DFT results

At the DFT-PBEsol level, Bi2MnZr6 in #189 shows a total magnetic moment per atom of 0.11 Bohr magnetons per atom. At the DFT (r2SCAN) level, Hf substituting for Sc in C15 ScIr2 in Fd-3m (1 in 8) shows a substitution energy of 0.27 eV. At the PET-MAD-S 1.6 (machine-learned potential) level, substitutional Cl on the B site in YB in #166 (1 of 14 replaced) shows a substitution energy of 1.68 eV. At the hybrid DFT (HSE06) level, the (11-20) surface of ScAgGe in P-6m2 (8.6 Å film) shows a calculated Eg of 0.00 eV.